Calculated properties

According to ωB97X-D3(BJ), an intermediate of the gas-phase ligand exchange Ir(hfac)(CO)2 + BH3 → IrH(CO)2 + BH2OC(CF3)(CHC(CF3)(O)) (singlet, with both the old and the new bonds; hfac: hexafluoroacetylacetonate) has a B-O distance (bond that the reaction forms) of 1.50 Å and a B-O Mayer bond order (bond that the reaction forms) of 0.74.